## Sc3ZrO (Cm), neutral O vacancy (next to 5 Sc and 1 Zr), 30-atom cell
HSE results
electronic DOS in a window of about ±0.4 eV centered on the Fermi energy: 0.802 states/eV per atom

## HfZrS3Te (Cm)
HSE06+D3(BJ) results
electronic DOS in a window of about ±0.4 eV centered on the Fermi energy: 0.119 states/eV per atom

## Cu11NiPt4 (Fmmm)
HSE12s results
electronic DOS in a window of about ±0.4 eV centered on the Fermi energy: 0.296 states/eV per atom

## TaAg2Cu (P4/mmm)
GGA-PBEsol results
electronic DOS in a window of about ±0.4 eV centered on the Fermi energy: 0.524 states/eV per atom